crystal	symmetry	system	theory	computed highest occupied to lowest unoccupied eigenvalue gap [eV]
AgBiF4	I4_1md, tetragonal	Bi-site Sn, 1 out of 4	DFT (LDA)	0.000
CaScAuTe3	P21/m	-	DFT (LDA)	0.000
Pb3SnSe3Te	Amm2, orthorhombic	neutral Te vacancy, 32-atom simulation cell	DFT (r2SCAN)	0.000
PtS	P42/m	B substituting for Pt (site 1 of 3), 1 in 16	DFT (r2SCAN)	0.000